HSE06 gives a W substitutional on Ta (site 2 of 2) in HfTaNbC3 (#99) (1/8 substitution) a substitution energy of 2.0 eV.

PET-OMat-S (machine-learned potential) gives In8NAs7 (#146) a bulk modulus B0 of 50 GPa.

PET-OMAD-S (machine-learned potential) predicts that a Hg substitutional on Au in Au3In4 (#220) (1/12 substitution) has a substitution energy of 0.2 eV.

HSE06 predicts that a (0 1 0)-oriented surface of CuSnSbSe3 (#11) (t_film = 10.0 Å) (remark: doubtful: it includes the strain energy of another functional's geometry) has a surface energy σ of 0.2 J m-2.